Computed values

r2SCAN+D3(BJ) gives AuAsTe (space group C2/m) a computed band-gap energy of 0.00 eV.
mBEEF gives In$_{3}$Se (space group C2/m) a computed band-gap energy of 0.00 eV.
HISS gives the (010) surface of WSi2C3 (space group Imm2) (19.1 Å film) a computed band-gap energy of 0.00 eV.
hybrid DFT (HSE06) predicts that the (001) ZrCo$_{4}$P$_{2}$ surface (space group P4$_{2}$/mnm) (3.5 Å thick film) (remark: doubtful) has a computed band-gap energy of 0.32 eV.
hybrid DFT (HSE06) gives the (001) Ag$_{4}$Cu surface (space group C2/c) (6.9 Å thick film) a computed band-gap energy of 0.00 eV.
DFT-PBEsol predicts that the (100) silver antimony sulfide surface (space group Pnma) (12.3 Å thick film) has a computed band-gap energy of 0.62 eV. Experiment gives bulk AgSbS2 (phase not stated) a band gap of 1.72 eV.
DFT-PBEsol gives the (110) ordered In$_{0.5}$Ga$_{0.5}$Bi surface (space group C2/m) (4.3 Å thick film) a computed band-gap energy of 0.00 eV.
PBEsol+DMFT predicts that a thin (110)-oriented layer of VRu (~13 Å thick, outermost Ru replaced by Pt) has a computed band-gap energy of 0.00 eV.